Task: estimate the phonons alone in r2SCAN, at 300 K result for orthorhombic TiGeSi (Cmcm) (spin-orbit: if heavy).
Answer: intrinsic (phonon-limited) resistivity ρ at room temperature 22.91 uOhm cm and r2SCAN electron mean free path at room temperature, including any spin-orbit correction 10.3 nm

Q: What does r2SCAN give for trigonal GaCoFe (P-3m1)?
A: The net magnetic moment μ is 1.3 Bohr magnetons per atom.

Q: What does r2SCAN with the coupling to phonons give for tetragonal In4RhMg (I4/mcm)?
A: The γ (r2SCAN, with SOC correction if any) is 9.27 mJ/(mol K²).

Q: What does r2SCAN give for a (10-11) slab of hexagonal LaTeF (P63/mmc)?
A: The E_surf is 0.6 J/m^2.